Computed values

- monoclinic PdAgF4 (C2/m): PBEsol (remark: without LO-TO splitting) top optical phonon 514 cm-1
- BiAs7Se12 (Pm): r2SCANh (remark: doubtful: it includes the strain energy of another functional's geometry) energy of mixing from Bi2Se3 and As2Se3 in the Pnma structure 9.164 meV/atom
- monoclinic RbAgHgTe2 (C2/m), (1 0 0) face, 20.6 Å thin film: HSE06 calculated smallest direct gap 1.058 eV
- hexagonal Mo3VTe8 (P-6m2), neutral Mo monovacancy (site 1 of 2), cell size N_atoms = 36: B3LYP (remark: doubtful: the moment doesn't fit the electron count, so bands are partly filled on this k-mesh) calculated gap between filled and empty levels 0.000 eV, net spin moment of the cell 2 μB, largest spin moment on one atom 1.372 μB
- RbCrSe2 (R-3m), (11-20) surface, 3.8 Å film: r2SCAN+rVV10 largest spin moment on one atom 3.090 μB
- trigonal FeMnCo2Ni8 (P-31m): r2SCAN+rVV10 density of states within about 0.4 eV of the Fermi level 0.888 states/eV per atom, spin polarisation near the Fermi level -66.22 %, largest spin moment on one atom 3.420 μB
- monoclinic LuBiO4 (P2/c), (0 0 1) face, 10.8 Å thin film: r2SCAN surface energy 1.2 J/m2
- tetragonal Hf4TiMoSi4 (P4/m): PET-OMat-S (machine-learned potential) elastic Debye temperature 430.1 K
- tetragonal CeIr2Sn2 (P4/nmm): SOGGA (remark: doubtful: it includes the strain energy of another functional's geometry) energy of formation -0.5 eV/atom
- trigonal CaYNi2As2 (P-3m1), Na substituting for Ca, 1 of 4 replaced: PBEsol density of states within about 0.4 eV of the Fermi level 0.606 states/eV per atom
- orthorhombic Mo2CoB2 (Immm), (1 0 0) face, 11.0 Å thin film: r2SCAN calculated band gap 0.0 eV
- monoclinic Hg6ZnSe3Te4 (Cm), neutral native Se interstitial, cell size N_atoms = 42: HSE06 calculated gap between filled and empty levels 0.186 eV